When iridium telluride (IrTe3) (space group Pnnm) is calculated with r²SCAN+rVV10, the bulk modulus is 77 GPa.